compound  space group  system  theory  remark  E_surf [J/m^2]  measured
B3 AlP  -  (110) facet, film thickness 17.4 Å  MACE-MPA-0+D3(BJ) (machine-learned potential)  -  1.12  -
zinc-blende ZnSe  F-43m  (110) surface, 10.0 Å film  PBE+D4  doubtful: it includes the strain energy of another functional's geometry  0.54  surface energy = 0.6 J/m² ((110) face, fracture energy, fracture experiments)
TaNi3  Pmmn  (100) surface, 8.5 Å film  PET-OMat-S (machine-learned potential)  -  2.30  -
SnGeO4  P2_1/c, #14  (010) facet, film thickness 9.3 Å  DFT-PBEsol  -  1.16  -
W5Mo  Cmmm, #65  (010) facet, film thickness 6.8 Å  DFT (LDA)  doubtful: it includes the strain energy of another functional's geometry  3.69  -
IrPtGe2  Pmn2_1, #31  (100) facet, film thickness 3.7 Å  DFT-PBEsol  -  1.28  -
cubic double perovskite Ba2YNbO6  -  (110) facet, film thickness 9.0 Å  DFT-PBE  -  1.20  -
scheelite-type RbTcO4  I4_1/a, #88  (001) facet, film thickness 13.1 Å  MS2  doubtful: it includes the strain energy of another functional's geometry  0.14  -